Simulation summary

formula, symmetry, system, functional, remark, result
α-aluminum(III) oxide, R-3c, "C–vacancy complex (C(Al)–V(Al)), charge +2, C1 but nearly C3 symmetry, local vibrational mode: the 2nd highest of 3", DFT (r2SCAN), "its lab check passed, but had no case like this; the ground state's spin is unsure; a nearby empty level may soften the modes too much", isotope shift of the harmonic wavenumber (¹³C in place of ¹²C at the defect's C) -42.2 cm-1
a single In adatom at an A step (with a square microfacet) of Ni(111), -, -, r2SCAN+rVV10, this method missed its lab check on metal adatoms, "adsorption energy at the step's foot, from the free atom (negative if bound) -4.029 eV"